Computed values

1. monoclinic HfO2 [P21/c], S on O's site, charge +1, spin 1/2, on the O site with 3 Hf at a mean 2.08 Å, about C1 symmetry, nucleus: O with 3 Hf at 2.07 to 2.14 Å, 2.58 Å from the atom with the most spin: PBEsol on HSE06 geometries (remark: this charge is never the stable one) isotropic hyperfine interaction with the oxygen-17 nucleus -4.36 MHz, oxygen-17 anisotropic hyperfine constant b, defined by A∥ = a + 2b -5.30 MHz, CQ(¹⁷O) -1.11 MHz, Voronoi spin population of the atom 0.034 electrons
2. α-quartz silica, Zr at the Si position, charge -1, spin 1/2, about C2 symmetry, nucleus: O with 2 Si at 1.61 to 1.63 Å, 3.42 Å from the atom with the most spin, mean of 2 alike: DD-PBE0 on HSE06 geometries (remark: a lower, rearranged state exists) isotropic hyperfine interaction with the oxygen-17 nucleus -3.87 MHz, oxygen-17 anisotropic hyperfine constant b, defined by A∥ = a + 2b -0.45 MHz, CQ(¹⁷O) -5.41 MHz, Voronoi spin population of the atom 0.005 electrons